[r2SCAN+rVV10] rhombohedral RuKO4F (R3): density = 3.63 g/cm³, energy above competing phases = 94 meV/atom, cohesive energy = 4.15 eV/atom
[r2SCAN+rVV10] MnRh3S6 (P21) (remark: the magnetic order is undecided): magnetic moment = 0.0 μB per atom